According to GGA-PBE, trigonal Ga₃Al₃N₅P (space group P3m1) (uniaxial strain ∥ [11̄00]: +0.5%) has an electronic density of states near the Fermi level (within about 0.4 eV) of 0.053 states/eV per atom, a strain-induced change in total energy of 0.215 meV per atom and a uniaxial stress σ (positive in tension) of 1.146 GPa.

According to WC, cubic Co₃S₄ (space group Fd3̄m) has an electronic density of states near the Fermi level (within about 0.4 eV) of 0.610 states/eV per atom.

According to GGA-PBE, orthorhombic ordered Hf₀.₅Ti₀.₅WO₄ (space group Cmmm) (uniaxial strain ∥ [001]: -0.5%) has an electronic density of states near the Fermi level (within about 0.4 eV) of 0.418 states/eV per atom, a strain-induced change in total energy of 0.299 meV per atom and a uniaxial stress σ (positive in tension) of -1.514 GPa.

At the PBE+D3(BJ) level, monoclinic TiReS₂Se₂ (space group Pm) ((001) in-plane biaxial strain of +1%) shows an electronic density of states near the Fermi level (within about 0.4 eV) of 0.494 states/eV per atom, a strain-induced change in total energy of 1.519 meV per atom and an average of the two in-plane principal stresses (tension taken as positive) of 1.482 GPa.

According to SCAN, tetragonal MgCd₂Mn₃Te₆ (space group P4/mmm) has an electronic density of states near the Fermi level (within about 0.4 eV) of 0.196 states/eV per atom, a spin polarization around the Fermi energy of 54.07 % and a largest atomic spin magnetic moment of 4.474 Bohr magnetons.

At the GGA-PBEsol level, orthorhombic In₄Al₂N₃As₃ (space group Pmm2) shows an electronic density of states near the Fermi level (within about 0.4 eV) of 0.173 states/eV per atom.

At the GGA-PBEsol level, CaAgCoAs2 (space group I-4m2) shows an electronic density of states near the Fermi level (within about 0.4 eV) of 0.715 states/eV per atom and a largest atomic spin magnetic moment of 1.166 Bohr magnetons.

At the PBE+D3(BJ) level, orthorhombic TaMo₃S₈ (space group Pmm2) (uniaxial strain ∥ [001]: -2.4%, transverse dimensions constant) shows an electronic density of states near the Fermi level (within about 0.4 eV) of 0.236 states/eV per atom, a strain-induced change in total energy of 7.780 meV per atom and a uniaxial stress σ (positive in tension) of -5.786 GPa.

At the DFT-LDA level, Zr3Al3C5 (space group P63/mmc) (at 6 GPa) shows an electronic density of states near the Fermi level (within about 0.4 eV) of 0.094 states/eV per atom.

According to r²SCAN, rhombohedral RuCu₄Al₁₀ (space group R3̄m) has an electronic density of states near the Fermi level (within about 0.4 eV) of 0.326 states/eV per atom.

According to GGA-PBEsol, trigonal FeMo₂ (space group P3̄m1) (ordered, space group P3̄m1, 42% unlike pairs) has an electronic density of states near the Fermi level (within about 0.4 eV) of 0.905 states/eV per atom, a spin polarization around the Fermi energy of 8.25 %, a largest atomic spin magnetic moment of 2.096 Bohr magnetons and an E − E(P3̄m1 order, 67% unlike pairs) of -18.83 meV per atom.

At the GGA-PBEsol level, orthorhombic ZrNbP (space group Pnma) ((001) in-plane biaxial strain of +2.4%) shows an electronic density of states near the Fermi level (within about 0.4 eV) of 0.444 states/eV per atom, a strain-induced change in total energy of 21.25 meV per atom and an average of the two in-plane principal stresses (tension taken as positive) of 8.371 GPa.